First-principles data

zinc-blende ZnTe
functional: r²SCAN+rVV10
density: 5.70 g/cm^3
formation energy with respect to competing phases: -363 meV/atom
crystal binding energy relative to isolated atoms: 2.63 eV per atom
experimental value: density = 5.636 g/cm³ (zincblende), cohesive energy = 2.28 eV per atom (printed per chemical bond, four bonds per atom pair)

BaBr2·H2O (space group P21/m)
functional: r²SCAN
theoretical minimum vertical gap between the valence and conduction bands: 5.17 eV

Cl1 In1 O2 Pb1(100) surface (space group I4mm, No. 107)
functional: band alignment in G0W0 (on r²SCAN's bands)
G0W0 ionization potential: 6.53 eV
electron affinity χ of the lowest-energy surface from G_0W_0: 4.40 eV

Dy2 S3 (space group Pnma, No. 62)
functional: r²SCAN
shear modulus G: 42 GPa
elastic modulus (E): 108 GPa

I6 In2 Zr1 (space group P2_1/c, No. 14)
functional: HSE06
theoretical band gap: 1.9 eV

KLa3P2Te2 (space group R-3m)
functional: r²SCAN+rVV10
cell volume per atom: 32 Å³/atom

Cu2 Ni1 Zn1(001) surface (space group P4/mmm, No. 123), non-spin-polarized
functional: PBE
surface energy: 1.5 J/m2

H–Si(O)–O–Si–SH dimer under +1% strain
functional: Quantum ESPRESSO (PBE, equivalent core)
right-atom Si 2p core level shift: 1.47 eV